formula & symmetry & system & functional & remark & defect formation energy [eV] \\
\hline
Ga3AlP3As & Pmm2 & neutral Ga vacancy (site 2 of 3), 32-atom cell, from the pure elements & HSE06 & doubtful: it includes the strain energy of another functional's geometry & 5.2 \\
antiperovskite Sm3AlC & - & neutral Al vacancy (V_Al), 40-atom cell, from the pure elements & r²SCAN & - & 1.1 \\
ScCr2Pd9 & P4/mmm & neutral Pd vacancy (site 3 of 4), 48-atom cell, from the pure elements & r²SCAN & not the ground state & 1.6 \\
Li3H3N2 & Pm & neutral N vacancy (V_N) (4-fold site), 32-atom cell, from the pure elements & LDA & doubtful: it includes the strain energy of another functional's geometry & 3.4 \\
Ti4Ir3 & P63/m & neutral C at an interstitial site (C_i), 28-atom cell, Ti-rich & r2SCAN+SOC & - & -1.3 \\
WMo2VTe8 & P-6m2 & neutral Mo interstitial (Mo_i), 36-atom cell, from the pure elements & rVV10 & - & 1.3 \\
In4Ga2PAs5 & C2 & neutral P-on-In antisite defect (P_In) (next to 3 As and 1 P), 36-atom cell, from the pure elements & LDA & doubtful: it includes the strain energy of another functional's geometry & 2.1 \\
In2Se5 & I4/m & neutral In vacancy (V_In), 28-atom cell, In-rich & PBEsol+D3(BJ) & doubtful: it includes the strain energy of another functional's geometry & 4.1 \\
La3Y3ScSe8 & R-3m & neutral Sc-on-La antisite defect (Sc_La), 30-atom cell, from the pure elements & WC & doubtful: it includes the strain energy of another functional's geometry & 1.2 \\
InAlSe2 & R3m & neutral Se-on-Al antisite, 28-atom cell, from the pure elements & SCAN+rVV10 & doubtful: it includes the strain energy of another functional's geometry & 3.6 \\
HfPTe & C2/m & neutral Te vacancy (V_Te), 30-atom cell, from the pure elements & r²SCAN & - & 2.5 \\
MgPd2Ga & P4/mmm & neutral Ga-on-Pd antisite defect (Ga_Pd), 32-atom cell, from the pure elements & PET-MAD-S 1.6 (machine-learned potential) & - & 1.3 \\
silicon & Ia-3 & neutral H at an interstitial site (H_i), 32-atom cell, from the pure elements & r²SCAN & doubtful: it includes the strain energy of another functional's geometry & 0.8 \\
BaH2Cu3V2O10 & C2/m & neutral Cu vacancy (Vac_Cu) (2-fold site), 36-atom cell, from the pure elements & r²SCAN & not the ground state & 2.7 \\
HfTiCu2Ge4 & P4mm & neutral Ti vacancy, 32-atom cell, from the pure elements & optPBE-vdW & doubtful: it includes the strain energy of another functional's geometry & 2.7 \\
YSO & Cmce & neutral Y vacancy, 36-atom cell, from the pure elements & PBEsol & doubtful: it relaxed to a cell whose proportions differ from the given one's by over 8% & 9.5 \\